First-principles data

crystal, symmetry, method, remark, result
lithium barium iridium hydride LiBaIrH6, F-43m, r²SCAN, -, calculated density 5.01 g/cc; energy of cohesion 3.34 eV/atom
intermetallic ScTiRhPd, F-43m, r²SCAN, -, formation energy per atom -0.76 eV/atom
scandium nickel silicide Sc2Ni3Si, P6_3/mmc, r²SCAN, -, fraction of incident solar radiation absorbed by a flat surface 40 %; Q_LSP (−ε′/ε″) at 633 nm 0.02; reflectance at 633 nm 55 %; visible light transmittance of a film 10 nm thick 21 %; difference in reflectivity between polarization directions at a wavelength of 633 nm 2 points; average interband ε_2 from 800 to 2500 nm 42.0
Sn2P2Se6, R-3, r²SCAN, -, average electron effective mass 0.34 m_0
Na2LiTeF, P4/mmm, HSE06+D3, -, calculated E_g 3.71 eV
intermetallic ReBe2, Fd-3m, PBEsol, -, resistivity of a square wire of width 8 nm at 300 K 21.7 micro-ohm cm
gallium oxide GaO, Imm2, HSE06, -, calculated minimum direct band gap 2.97 eV
neodymium magnesium platinum oxide Nd2MgPtO6, P2_1/c, r²SCAN, 4f levels left out, calculated E_g 2.60 eV